Calculated properties

The sulfur–vacancy complex (S_P–V_In) in zinc blende indium(III) phosphide (space group #216) (in its lowest form at each charge) was studied in DD-r2SCAN, where its (2−/1−) charge transition level above the VBM equals 0.73 eV, its pressure coefficient of ε(-1/-2) − E_V equals -28 meV/GPa and its pressure coefficient of E_C − ε(-1/-2) equals 116 meV/GPa.
The removal of one surface atom as AsCl3(g) on initially clean GaAs(110) after adsorption of 3.0 Cl atoms per nm² (1.35 nm² cell) was studied in rev-vdW-DF2//r2SCAN+rVV10 (remark: not checked against measurements; a rebuilt layer, which a real surface needn't reach; an upper bound), where its ΔE_removal at the most favorable site found, with any ligands drawn from the surface equals 4.05 eV.
the gas-phase formation of SnH4 and CH4 from SnH3(CH3) and H2 by protonolysis was studied in PW6B95-D3(BJ)//ωB97X-D3(BJ) (remark: the same calculation in ωB97M-V missed its lab check on activation energies), where its activation enthalpy at 298 K relative to the separated reactants on the singlet surface equals 284.0 kJ mol⁻¹.
Within RPBE on r2SCAN geometries, rhenium in an interstitial position in tantalum hemicarbide (space group #164) (remark: not checked against measurements) is found to have an E_sol(Re) vs. bulk Re of 7.04 eV.
Within LAK on r2SCAN geometries, Cd-substituted 4H-SiC (P63mc, dopant concentration 7.6×10²⁰ cm⁻³, 1.56% of C positions) (periodic array of neutral dopants, site beside 4 Si (hexagonal), at the undoped r2SCAN lattice, site symmetry 3m, no spin-orbit coupling) (remark: not checked against measurements) is found to have a band velocity relative to the undoped band's, corrected for the dopant array's band folding, valence band, at the level one hole per dopant would reach of 0.91, an unfolded VB spectral weight retention at the one-hole-per-dopant level of 85 %, a percentage of valence-band character on Cd at the hole Fermi level for one hole per dopant of 0.3 % and a pre-doping valence-band weight on the substituted host atom at the energy reached by one hole per dopant of 1.2 %.
a shorted capacitor of tetragonal (P4mm) PbTiO3 (001) between SrO-ended SrRuO3(001) electrodes (17 cation planes thick, ending in TiO2, cubic perovskite SrRuO3 strained to fit the film, abrupt single-domain model, with Nb in place of all the outermost cations at its top interface, polarized away from the top interface) was studied in r2SCAN+rVV10 (remark: not checked against measurements), where its mid-film strain along the film normal, referenced to bulk with identical in-plane lattice constants equals -1.2 % and its bulk ⟨Δz⟩ (mean out-of-plane polar cation–anion offset) equals 0.41 Å.
Magnesium diffusing by the vacancy mechanism in tungsten semicarbide (space group #162) (on W's site, paired with a vacancy of W) was studied in r2SCAN, where its Bader charge of Mg in the lowest-energy configuration equals 1.66 e, its Mg magnetic moment in the lowest-energy configuration equals 0 μB, its ground-state relaxation volume equals -2.7 Å³ and its shortest Mg-C distance in the lowest-energy state equals 2.14 Å.
Within r2SCAN+rVV10, Zn/Hf co-doped rocksalt Al0.75Sc0.25N with 4.17% Zn and 4.17% Hf on the cation sites (stress-free, one quasi-random Al32Sc12Hf2Zn2N48 cell) is found to have an average AIM (Bader) charge of Al of 2.52 e, an average AIM (Bader) charge of Sc of 1.90 e, an average AIM (Bader) charge of Zn of 1.14 e, an average AIM (Bader) charge of Hf of 2.42 e and an average AIM (Bader) charge of N of -2.31 e.
gaseous W(CO)5(SMe2) (name: pentacarbonyl(dimethyl sulfide)tungsten) was studied in G0W0@ωB97X-D3(BJ)//ωB97X-D3(BJ) (remark: not checked against measurements), where its E_B of occupied level 1 (numbered from the HOMO, degenerate levels grouped) equals 7.4 eV, its E_B of occupied level 2 (numbered from the HOMO, degenerate levels grouped) equals 7.5 eV, its E_B of occupied level 3 (numbered from the HOMO, degenerate levels grouped) equals 7.8 eV, its E_B of occupied level 4 (numbered from the HOMO, degenerate levels grouped) equals 10.4 eV, its E_B of occupied level 5 (numbered from the HOMO, degenerate levels grouped) equals 12.6 eV and its E_B of occupied level 6 (numbered from the HOMO, degenerate levels grouped) equals 13.5 eV.
Within rev-vdW-DF2 with HSE06 band edges, a manganese atom occupying an aluminum lattice site in ordered Ga0.875Al0.125As (space group #216) (an ordered alloy, with the pure elements as reservoirs) (remark: not checked against measurements) is found to have an energy of defect formation with the Fermi level at the gap centre of 1.49 eV and a most stable charge state with the Fermi level at midgap of -1 e.
Interstitial N paired with Mn substituting for Co in cobalt (space group #225) (108-site supercell, 3.96 Å apart, sharing 1 host neighbour, N beside 6 Co) was studied in r2SCAN, where its shortest N-Co interatomic distance equals 1.86 Å.
the reaction Rh(CH2CHCHCH2)Cp(g) + 9 HCOOH(g) → Rh(s) + 18 CO(g) + 29/2 H2(g) was studied in optB88-vdW//rev-vdW-DF2 (remark: this method missed its lab check, putting depositions too far uphill), where its reaction energy from total electronic energies equals 19.32 eV, its Gibbs reaction energy at 200 °C, all gases at 1 bar each equals 0.70 eV, its Gibbs reaction energy at 300 °C, all gases at 1 bar each equals -2.41 eV and its Gibbs reaction energy at 400 °C, all gases at 1 bar each equals -5.53 eV.
the first transition state in the aqueous cleavage of the Ge-Ge bond of GeH(OH)2-GeH3 (a cluster model of germanium) by F⁻ with NH4⁺ (3 further explicit waters, etchant at 1 mol/L, its parts already together, direct path with no adduct; at this point: Ge-F forms and Ge-Ge breaks) was studied in ωB97M-V/SMD//B3LYP-D4, where its Ge(central)–Ge(leaving) Wiberg index equals 0.17, its IAO net charge q(Ge) of the central atom equals 1.49 e, its net atomic charge of the leaving Ge from IAO population analysis equals -0.36 e and its Wiberg bond index (WBI) for the incipient Ge–F bond equals 0.57.
Within G0W0@ωB97X-D3(BJ)//ωB97X-D3(BJ), gaseous EtCOOH (name: propionic acid) is found to have an E_B of occupied level 1 (numbered from the HOMO, degenerate levels grouped) of 10.9 eV, an E_B of occupied level 2 (numbered from the HOMO, degenerate levels grouped) of 12.2 eV, an E_B of occupied level 3 (numbered from the HOMO, degenerate levels grouped) of 13.1 eV, an E_B of occupied level 4 (numbered from the HOMO, degenerate levels grouped) of 13.6 eV, an E_B of occupied level 5 (numbered from the HOMO, degenerate levels grouped) of 14.9 eV and an E_B of occupied level 6 (numbered from the HOMO, degenerate levels grouped) of 15.0 eV.
Within HSE06 on r2SCAN geometries, Si3Ge (P-4m2) with Mg on 6.25% of the Ge sites (7.5×10²⁰ cm⁻³) (ordered alloy, periodic array of neutral dopants, at the undoped r2SCAN lattice, no spin-orbit coupling) (remark: not checked against measurements; its carriers are neither clearly free nor bound; the valence band edge is ill-defined) is found to have a shift due to doping of the lowest-energy minority-spin level arising from the splitting of the valence band maximum (VBM) of -0.471 eV, a minority-spin spectral weight of the lowest VBM sublevel of 37 %, a doping-induced energy shift of the second-lowest VBM sublevel, minority spin of 0.497 eV and a spectral weight of the 2nd-lowest sublevel of the split VB edge for minority spin of 60 %.
Within ωB97M-V//r2SCAN+rVV10, W(CO)6 on amorphous HfO2 with fluorine at 6.7 per nm² (coverage 0.84 per nm², intact) (remark: not checked against measurements; one small patch, and a learned potential made the glass; the surface is metastable, as it has a lower form) is found to have an adsorption energy (negative if bound) of -0.98 eV.